r²SCAN run on LaAgOSe (P4/nmm, No. 129), [001] axis strained uniaxially by -2% finished: static dielectric constant = 21.3